{"formula": "NaLuRhSb", "sg": "P-42m", "xc": "DFT (PBEsol)", "volume [Å³/atom]": 20}
{"formula": "CaH2S2", "sg": "#164", "case": "constrained to the SrH2S2 lattice", "xc": "vdW-DF", "bulk modulus [GPa]": 13}
{"formula": "Cd3Be2STe4", "sg": "#8", "xc": "hybrid DFT (HSE06)", "elastic Debye temperature [K]": 225.7}
{"formula": "PbTiTeO6", "sg": "#188", "xc": "mBEEF", "volume [Å³/atom]": 14}
{"formula": "Pb5Sn2Se7", "sg": "#71", "case": "Immm configuration, 48% heteroatomic pairs", "xc": "PET-OMAD-S (machine-learned potential)", "formation energy [eV/atom]": -0.5}
{"formula": "manganous sulfate (MnSO4)", "sg": "#63", "case": "shear strain of +4.5% between the [010] and [100] directions", "xc": "DFT (r2SCAN)", "electron effective mass [m_e]": 1.67}
{"formula": "LiLuH4", "sg": "I41/a", "xc": "DD-r²SCANH", "calculated band gap [eV]": 4.5}
{"formula": "LaPdPtGe2", "sg": "#22", "case": "ordered variant in I-4m2", "xc": "DFT (r2SCAN)", "volume [Å³/atom]": 20}
{"formula": "Al3AsS3", "sg": "Cm", "xc": "MACE-MPA-0 (machine-learned potential)", "remark": "without LO-TO splitting", "highest zone-center phonon [cm-1]": 478}
{"formula": "B2 cobalt monosilicide", "case": "moments aligned ferromagnetically", "xc": "RPA@PBEsol", "remark": "doubtful: it includes the strain energy of another functional's geometry", "formation energy [eV/atom]": -0.2, "experiment": "CoSi (P213): formation enthalpy = -100 kJ/mol, or -0.52 eV/atom (298 K)"}
{"formula": "SrAuZn2Ga", "sg": "#107", "xc": "DFT (PBEsol)", "density of states within about 0.2 eV of the Fermi level [states/eV per atom]": 0.480}
{"formula": "La2CrAlO6", "sg": "#123", "xc": "DFT (r2SCAN)", "remark": "not the ground state", "hole mass (harmonic mean over directions) [m_e]": 1.762, "shear modulus (Hill average) [GPa]": 131.9, "Young's modulus (Hill average) [GPa]": 326.6, "elastic constant C11 [GPa]": 385.3, "elastic constant C12 [GPa]": 124.9, "elastic constant C13 [GPa]": 114.1}
{"formula": "Cu3AsS4", "sg": "I-42m", "case": "at 4.5 GPa", "xc": "DFT (PBEsol)", "density of states within about 0.2 eV of the Fermi level [states/eV per atom]": 0.112}
{"formula": "ordered In0.5Al0.5Sb", "sg": "#160", "case": "-1% isotropic strain within the (0001) plane", "xc": "DFT (LDA)", "remark": "doubtful: the gap is so narrow that the bands may be inverted", "hole mass (harmonic mean over directions) [m_e]": 0.048}
{"formula": "Cd2SeTe", "sg": "P3m1", "xc": "DFT (r2SCAN)", "calculated band gap [eV]": 0.7}
{"formula": "RbK2CoF5", "sg": "P4/mbm", "xc": "DFT (r2SCAN)", "calculated gap between filled and empty bands at the mesh's k-points, which can be wider than the band gap (0 if under 0.1 eV) [eV]": 1.92}
{"formula": "AuIn3P2Te2", "sg": "#115", "xc": "TASK", "remark": "doubtful: the gap is so narrow that the bands may be inverted", "hole mass (harmonic mean over directions) [m_e]": 0.081}
{"formula": "Cd2Hg3S2Te3", "sg": "#44", "case": "at 6 GPa", "xc": "DFT (r2SCAN)", "longest distance from Hg to its first shell of neighbours [Å]": 3.046, "change in volume [%]": -8.512}
{"formula": "CaPtO3", "sg": "#186", "xc": "HLE17", "calculated band gap [eV]": 2.3}
{"formula": "ZrTiSe2S2", "sg": "#10", "case": "+0.75% isotropic strain within the (100) plane", "xc": "optB88-vdW", "calculated smallest direct gap [eV]": 0.295}
{"formula": "V4CrIr5", "sg": "#123", "xc": "TM", "remark": "doubtful: it includes the strain energy of another functional's geometry", "formation energy [eV/atom]": -0.4}
{"formula": "Ru4Rh3Co", "sg": "#6", "case": "+1.6% isotropic strain within the (001) plane", "xc": "DFT (PBEsol)", "lattice constant a [Å]": 4.704, "lattice constant b [Å]": 2.715, "lattice constant c [Å]": 8.370, "density [g/cm³]": 11.99, "mean distance to the nearest neighbour [Å]": 2.590, "shortest distance from Co to its first shell of neighbours [Å]": 2.565}
{"formula": "Fe2Si8As3P5", "sg": "#1", "case": "P1 configuration, 53% heteroatomic pairs", "xc": "HSEsol", "calculated smallest direct gap [eV]": 1.970}
{"formula": "Ca2Pd2Zn", "sg": "#71", "xc": "hybrid DFT (HSE06)", "calculated band gap [eV]": 0.0}
{"formula": "AgCu8", "sg": "P-31m", "case": "+0.5% uniaxial strain along [1-100]", "xc": "WC", "remark": "doubtful: the k-mesh, or the interpolation on it, may be too coarse", "density of states within about 0.2 eV of the Fermi level [states/eV per atom]": 0.255}
{"formula": "CdSnBr6", "sg": "#143", "xc": "DFT (r2SCAN)", "formation energy [eV/atom]": -0.9}
{"formula": "Y2BiO2", "sg": "I4/mmm", "case": "+2.4% uniaxial strain along [100]", "xc": "DFT (PBEsol)", "density of states within about 0.2 eV of the Fermi level [states/eV per atom]": 0.123, "uniaxial stress, positive in tension [GPa]": 1.916}
{"formula": "CaAgAsS4", "sg": "I-4", "case": "I-4 order with 78% unlike pairs", "xc": "DFT (r2SCAN)", "formation energy [eV/atom]": -0.7}
{"formula": "SeS", "sg": "P1", "case": "at 6 GPa", "xc": "HSEsol", "calculated smallest direct gap [eV]": 1.893}
{"formula": "MgTaRu2", "sg": "#123", "xc": "PBEsol+SOC", "bulk modulus [GPa]": 183}
{"formula": "BaCo2Si", "sg": "#194", "xc": "hybrid DFT (HSE06)", "calculated band gap [eV]": 0.0}
{"formula": "ZrNbPd12Sb2", "sg": "#139", "case": "ε = +1.6% along [100], all other strain components zero", "xc": "DFT (r2SCAN)", "calculated band gap [eV]": 0.0}